{"formula": "Ga2PSb", "sg": "#156", "case": "neutral Ga on the P site, supercell size: 36 atoms", "xc": "GGA-PBE", "N(E) within ~0.4 eV of E_F [states/eV per atom]": 0.176}
{"formula": "Ba2IrO4", "sg": "I4/mmm", "case": "(001) surface, 6.5 Å film", "xc": "LDA", "surface energy [J m⁻²]": 0.59}
{"formula": "InAgCs2Cl6 double perovskite", "sg": "#225", "xc": "GGA-PBE", "formation energy [eV atom⁻¹]": -1.41}
{"formula": "GaIn2AsP2", "sg": "#9", "xc": "PET-MAD-S 1.6 (machine-learned potential)", "mean atomic volume [Å3/atom]": 24.6}